Simulation summary

With rev-vdW-DF2, we obtain for one substitutional silver atom on the molybdenum sublattice 1.2 Å below the hexagonal MoSi<sub>2</sub>(10-11) surface terminated by silicon (Ag relaxes off the site) an Ag height above the topmost atoms of the clean surface of 0.03 Å, an Ag displacement from the ideal lattice site of 1.33 Å, a nearest Ag–Si separation of 2.50 Å, a Bader charge on Ag of -0.16 e and a maximal displacement magnitude among host atoms of 0.22 Å.

With r²SCAN+rVV10, we obtain for the band of the O-H stretch of OH bonded to Si (2 modes per cell) at the reacting site after the step La-O-H* + HfCl4 → La-O-HfCl3* + HCl (earlier: LaCp3 binds at O-H and loses Cp as CpH, then H2O replaces the grafted group's Cp with OH, releasing CpH (twice)) on α-cristobalite SiO<sub>2</sub>(101) slab bearing 4.9 single silanols (≡Si-OH) per square nanometer of surface (1.6 nm² cell) (remark: the product may have lower forms) a mean bond length ⟨r⟩ of the stretching bonds of 0.963 Å and a Cartesian IFC between the bonded atoms in the bond direction of 49.4 eV/Å².

Calculations on an O vacancy holding one H (charge 0; as H on metal; the missing O was bonded to 1 In, 1 Ga and 1 Zn; nearest metals Ga at 1.8 Å, Zn at 2.2 Å, In at 2.5 Å, Zn at 3.2 Å and Ga at 3.2 Å) in amorphous In-Ga-Zn oxide (In:Ga:Zn = 1:2:1) with r2SCAN (remark: not checked against measurements; a learned potential made the glass; this form is never the stable one in HSE06) yield an overall ESR hyperfine broadening from In, Ga and H nuclei (standard deviation σ) of 115.2 mT, a standard deviation σ of the entire In, Ga and H hyperfine pattern in ESR after removing the nucleus with the largest contribution of 12.6 mT and an unpaired-spin participation ratio relative to the cell size (about 170 atoms) of 0.030.

With r²SCAN+rVV10//rev-vdW-DF2, we obtain for AlI(ads) → Al(ads) + I(ads) on NiAl(100) (Al termination) (remark: the same calculation in rev-vdW-DF2 missed its lab check) a forward activation barrier from the adsorbed reactant of 0.29 eV and a transition-state energy relative to the gas-phase reactant of -2.89 eV.

Calculations on a shorted capacitor of wurtzite Al0.67Sc0.33N (0001) between Mo(110) electrodes (8 cation planes thick, ordered alloy with zigzag chains of the rarer cation, bcc Mo strained to fit the film, single domain, with 1/3 O added for each outermost cation at its top interface, polarized away from the top interface) with RPBE on r²SCAN+rVV10 geometries (remark: not checked against measurements; an interface reacted) yield an out-of-plane internal field E<sub>int</sub> in the film (positive if parallel to the polarization) of 0.0 MV/cm.

With r²SCAN+rVV10, we obtain for the etch step F(g) → F (on the site's own Si), with none of the surface's bonds parted (the first reaction of F• near the Si-Si back bond of (*Si)3SiCl) on mono-Cl-terminated Si(111), one Cl per top-layer Si (1.15 nm² cell) (remark: not checked against measurements; its electronic state is in doubt) a ΔE<sub>rxn</sub> (separated reactants → product) of -2.97 eV.

Calculations on interstitial H next to interstitial O in beta-Ga2O3 (space group C2/m) (net spin 1 μB at charge +2 and 0 μB at charge +1) with HSE06 (remark: the pair isn't bound at some charges; from an extrapolated curve; such barriers missed their lab check, and real ones can be far lower) yield a Marcus barrier for conduction-band electron capture by the +2 charge state of 0.45 eV.

With LAK on r²SCAN geometries, we obtain for a Ga atom (neighbours O at 1.82, 1.90, 1.91 and 2.31 Å; H at 1.64 Å; nearest metal In at 3.02 Å; 1.64 Å from the defect) at an O vacancy holding two H (charge 0; as two H on metals; the missing O was bonded to 1 In, 1 Ga and 1 Zn; nearest metals Ga at 1.7 Å, Zn at 2.0 Å, In at 2.6 Å, Zn at 3.0 Å and In at 3.6 Å) in amorphous InGaZnO4 of low density (5.24 g/cm³) (remark: such values missed their lab check; a learned potential made the glass; includes a lasting rearrangement of the glass) a ⁷¹Ga quadrupole coupling constant (C_Q) of -12.3 MHz and a quadrupolar asymmetry of 0.62.

Calculations on SiH<sub>3</sub>Cl on Ru/Si-terminated RuSi(110) (CsCl type) with 7.2 Cl/nm² precoverage (0.97 nm² cell) with rev-vdW-DF2 (remark: the layer rearranges into a higher form than its reference, and a lower one may exist) yield a shortest interfacial Si–Ru bond, adsorbate Si to surface Ru of 2.46 Å, a shortest interfacial H–Ru bond, adsorbate H to surface Ru of 1.67 Å, a longest silicon-hydrogen bond length in the adsorbate of 1.72 Å and a silicon–chlorine bond length in the adsorbate of 2.07 Å.

Calculations on 2H-phase MoS<sub>2</sub> (P63/mmc) with 1.56% P-for-S substitution (dopant concentration 5.8×10²⁰ cm⁻³) (bulk layered crystal, periodic array of neutral dopants, at the undoped r2SCAN+rVV10 lattice, no spin-orbit coupling) with TASK on r²SCAN+rVV10 geometries (remark: the same calculation in HSE06 missed its lab check) yield an optical effective mass along c of the undoped host in the rigid-band approximation at the same hole concentration of 1.05 m₀ and a rigid-band basal-plane (⊥ c) hole optical mass of the dopant-free host at the same carrier concentration of 0.727 m₀.

Calculations on AlN in the NaCl (B1) structure containing 8.33% boron and 8.33% gadolinium on the metal sites (stress-free, one quasi-random Al40B4Gd4N48 cell) with HSE06 on r²SCAN+rVV10 geometries (remark: this method missed its lab check; 4f levels left out) yield a computed E<sub>g</sub> (counting any defect levels) of 3.9 eV.

With r²SCAN+rVV10, we obtain for a free-standing (111) film of 3 cation layers cut from non-polar orthorhombic (Pbcn) ZrO2 (indexed on a 5.0 × 5.6 × 5.2 Å cell, bare) (remark: not checked against measurements; the Pbcn crystal isn't quite a minimum; it may have no barrier to the lower form; only metastable) an average bond length of 2-fold coordinated O at the surface with the lower vacuum level of 2.02 Å, an average net charge from Bader partitioning for oxygen bonded to 2 cations at the surface with the lower vacuum energy level of -1.27 e, an average bond length of 3-fold coordinated O at the surface with the lower vacuum level of 2.14 Å, an average net charge from Bader partitioning for oxygen bonded to 3 cations at the surface with the lower vacuum energy level of -1.33 e, an average bond length of 4-fold coordinated O at the surface with the lower vacuum level of 2.28 Å and an average net charge from Bader partitioning for oxygen bonded to 4 cations at the surface with the lower vacuum energy level of -1.40 e.

With r2SCAN, we obtain for F at the Σ11 (113) symmetric tilt boundary about [1-10] in fcc Al (1.08 solute atoms per nm²) (remark: this method missed its lab check) an energy change on moving the solute from its most stable bulk Al site to the most stable segregation site (negative if bound) of -0.54 eV.

With r2SCAN, we obtain for an ordered alloy formed by replacing 1 out of every 8 Ti atoms with Hf in titanium nitride (space group Fm-3m) (neutral Ti7HfN8 cell of symmetry Fm-3m, in tension along [100], other stresses relaxed) a strain energy at 1% tensile strain of 1.7 meV atom⁻¹, a strain energy at 2.5% tensile strain of 9.6 meV atom⁻¹, a strain energy at 5% tensile strain of 34.8 meV atom⁻¹, a strain energy at 7.5% tensile strain of 71.4 meV atom⁻¹, a strain energy at 10% tensile strain of 115.5 meV atom⁻¹ and a strain energy at 12.5% tensile strain of 163.3 meV atom⁻¹.

With PBE0-D3(BJ) on r²SCAN+rVV10 geometries, we obtain for the reaction Sn-O + H2 → Sn-H + H-O of one molecule with one Sn-O bond in ZnSnO<sub>3</sub> with an amorphous structure (at one 2.11 Å bond picked for a low transition state, with the attacked Sn bonded to 6 O, and the leaving O to 1 Zn and 2 Sn at angles of 116° and 133° to the bond) (remark: a learned potential made the glass; reducing the cations instead may be far more favourable; the molecule falls apart with no barrier) a computed supercell band gap at Γ in the product state of 2.92 eV.

Calculations on a C atom (bonded to 3 H and N; one of 8 alike) of intact adsorbed Hf(NMe2)4 on (0001) face of AlN with three quarters of its outermost aluminum atoms bound to OH and the remainder to H<sub>2</sub>O (coverage 1.00 per nm²) with r²SCAN on r²SCAN+rVV10 geometries (remark: the slab has an unscreened polarization field; the surface is metastable, as it has a lower form; at best metastable, as a reacted form is lower) yield a ground-state Bader charge of C of 0.37 e, a final-state Bader charge of C, including the core-hole charge of -0.77 e, an adsorbate's uptake of Bader electrons in response to core ionisation (overstates the charge transfer) of 0.09 and a range of initial-state C 1s core-level shifts among like atoms (max − min) of 0.48 eV.

Calculations on substitutional Sc at a top-layer Al site of the Al/Co-terminated CoAl(110) surface with r²SCAN+rVV10 on rescaled rev-vdW-DF2 geometries (remark: the same calculation in rev-vdW-DF2 missed its lab check on pure metals; the slab may have a lower magnetic state) yield a ΔE<sub>sub</sub> (Sc from Sc(s), Al to Al(s)) of -0.04 eV and a segregation energy E<sub>seg</sub> with respect to the same type of site at a depth of 4.1 Å (negative if this site is favoured) of -0.97 eV.

Calculations on a surface In atom (bonded to 3 P, and to N of the adsorbate; 0.1 Å below the adsorbate-free surface's top heavy atom) beside the adsorbed product of the step Ti(NMe2)4 → Ti(NMe2)3* + NMe2* on clean InP(110) (coverage 0.68 per nm²) with HSE06 ΔSCF on r²SCAN+rVV10 geometries (remark: its lab check passed, but had no case like this; the product may have lower forms) yield an In 3d5/2 BE shift from the substrate signal of -0.27 eV.

With PBEsol, we obtain for cobalt at the Σ5 [001](310) symmetrical tilt grain boundary in fcc iridium (1.07 solute atoms per nm²) (remark: the same calculation in r2SCAN missed its lab check; the solute's site lies off the boundary plane) an energy change on moving the solute from its most stable bulk Ir site to the most stable segregation site (negative if bound) of -0.14 eV.

Calculations on a single Pt atom adsorbed on Ta(110) at a biaxial strain of −3% with RPBE (remark: not checked against measurements) yield an activation energy for adatom hopping along the easiest direction of 0.605 eV.

With HSE06, we obtain for a C dopant on an O site complexed with a C dopant on an O site in ordered Hf<sub>0.5</sub>Zr<sub>0.5</sub>O<sub>2</sub> (space group Pc) (polar orthorhombic phase, Hf and Zr in alternate (001) planes, charge -1, spin 1/2, on the O site with 2 Hf and 2 Zr at a mean 2.19 Å and the O site with 2 Hf and 2 Zr at a mean 2.19 Å, about C1 symmetry, nucleus: C with 1 C at 1.46 Å, 2 Zr at 2.19 to 2.21 Å and 2 Hf at 2.33 to 2.56 Å, part of the defect and with the most spin) (remark: this charge is never the stable one) a principal ¹³C hyperfine coupling constant of smallest magnitude of -9.48 MHz, a ¹³C hyperfine principal value A<sub>2</sub> (intermediate in magnitude) of -9.93 MHz, an A(¹³C) principal value (largest in magnitude) of 99.1 MHz and a core-polarization contribution to the ¹³C isotropic hyperfine coupling constant of -41.2 MHz.

With r²SCAN on HSE06 geometries, we obtain for a Lu dopant on a Hf site complexed with an Y dopant on a Hf site in monoclinic hafnia (charge -1, spin 1/2, about C1 symmetry, nucleus: O with 2 Hf at 1.99 to 2.11 Å and 1 Y at 2.17 Å, 2.92 Å from the atom with the most spin) (remark: this charge is never the stable one; in a test radical the isotropic part was over 25% off the all-electron value) a ¹⁷O isotropic hyperfine coupling constant of -7.61 MHz and an anisotropic part b of the ¹⁷O hyperfine interaction (A∥ = a<sub>iso</sub> + 2b) of -6.41 MHz.

Calculations on interstitial W in amorphous Si<sub>2</sub>N<sub>2</sub>O (mean over cells' lowest sites) with PBEsol on r²SCAN geometries (remark: not checked against measurements; a learned potential made the glass; the guest binds to a flaw of the glass in some cells; this method may prefer other sites; inside a band) yield a (3+/2+) CTL above the VBM of -0.23 eV.

With CCSD(T)//ωB97X-D3(BJ), we obtain for the gas-phase dissociation ZnMe2(OMe2) → ZnMe(OMe2) + CH3 (remark: not checked against measurements) a 0 K bond dissociation energy of 3.27 eV.

With PBEsol, we obtain for the anatase polymorph of TiO<sub>2</sub> with 1 Ga and 1 V incorporated substitutionally at Ti sites for every 16 formula units (lowest arrangement found, stress-free, space group P1) (remark: not checked against measurements) a lowest zone-centre optical mode frequency (48-atom cell, LO–TO splitting neglected) of 67 cm-1 and a highest long-wavelength optical phonon frequency (48-atom cell, no longitudinal-transverse splitting) of 862 cm-1.

Calculations on an Au dopant on a Ga site in ZB gallium arsenide (charge 0, spin 1, about C3v symmetry, nucleus: As with 3 Ga at 2.42 to 2.43 Å and 1 Au at 2.47 Å, 2.47 Å from the atom with the most spin) with DD-PBE0 on HSE06 geometries (remark: the ground state is unsure; sensitive to the k-mesh; rough, as it's sensitive to the k-mesh) yield a quadrupole coupling constant e²qQ/h of ⁷⁵As of -52.3 MHz.

Calculations on the gas-phase dissociation TeCl(NHtBu)⁺ → Te(NHtBu) + Cl⁺ with ωB97M-V//ωB97X-D3(BJ) (remark: not checked against measurements; the ion is at best metastable) yield a D(0 K) of 7.91 eV.

Calculations on vacancy-mediated migration of Zn in niobium monocarbide (space group Fm-3m) (on Nb's site, paired with a vacancy of Nb) with RPBE on r²SCAN geometries (remark: the same calculation in r2SCAN missed its lab check; the ideal crystal is unstable in this method) yield a Q at fixed vacancy concentration of 4.09 eV.

Calculations on WO<sub>2</sub>(CH<sub>3</sub>O)Cl + CH<sub>3</sub>OH → WO<sub>2</sub>(CH<sub>3</sub>O)<sub>2</sub> + HCl (gas-phase protonolysis) with transition-state theory with Eckart tunneling on PBE0-D3(BJ)//ωB97X-D3(BJ) (remark: the same calculation in ωB97M-V missed its lab check on rates) yield a log₁₀ of the rate coefficient in cm³ molecule⁻¹ s⁻¹ at 100 °C in the high-pressure limit of -17.6, a log₁₀ of the rate coefficient in cm³ molecule⁻¹ s⁻¹ at 200 °C in the high-pressure limit of -17.0, a log₁₀ of the rate coefficient in cm³ molecule⁻¹ s⁻¹ at 300 °C in the high-pressure limit of -16.6 and a log₁₀ of the rate coefficient in cm³ molecule⁻¹ s⁻¹ at 400 °C in the high-pressure limit of -16.3.

With LDA, we obtain for antipolar orthorhombic (Pbca) ZrO2 with Lu on 6.25% of the cation sites and compensating vacancies on 1.56% of the O sites (clamped to the polar phase's (001) plane at 0% biaxial strain, in its own lowest orientation, one quasi-random Zr30Lu2O63 cell) (remark: not checked against measurements) a computed E<sub>g</sub> (counting any defect levels) of 3.4 eV.

Calculations on an ordered monolayer of the alkyne C14H26 (C-H* + R-C≡CH → C-CH=CHR*, R = dodecyl) on diamond(111), with one H on each top C atom (5.21 molecules per nm², 2 per cell) with optB88-vdW on rev-vdW-DF2 geometries (remark: not checked against measurements) yield a ΔE<sub>rxn</sub> per molecule (vs uncoated surface + gas, negative if favourable) of -2.57 eV.

With HSE06 ΔSCF on r²SCAN geometries, we obtain for a Zn atom (neighbours O at 1.92, 1.95 and 2.00 Å; H at 1.63 Å; nearest metal Zn at 2.64 Å; 1.63 Å from the defect) at interstitial H (charge -1; as H on metal; nearest metals Zn at 1.6 Å, Zn at 1.7 Å, Zn at 2.9 Å, Zn at 3.2 Å and Zn at 3.2 Å) in amorphous In-Zn oxide (In:Zn = 1:5) (remark: not checked against measurements; a learned potential made the glass; usually not the lowest form at this charge; includes a lasting rearrangement of the glass; without the cell's charged background, about 0.2 eV higher per unit of positive charge) a XPS chemical shift ΔE<sub>b</sub> of the Zn 2p level relative to its mean in the defect-free film of -0.04 eV.